Calculated properties

We ran LDA on As substituting for S (site 2 of 4) in W3MoS4Te4 (Pm) (1 in 8) (remark: doubtful: it includes the strain energy of another functional's geometry) and found that its substitution energy is 1.57 eV. We ran PBE on a Pb(Ga) center in LiPdGa2 (Fm-3m, #225) (1 in 16) and found that its substitution energy is 1.06 eV.